Simulation summary

compound	functional	remark	energy change on exchange with a surface atom [eV]
single adatom of Cu on Al(111) with one quarter of its top-layer sites taken by Pb	r²SCAN+rVV10	the adatom is metastable, as it's lower once it enters or rearranges the surface; the added element's arrangement is assumed	-0.698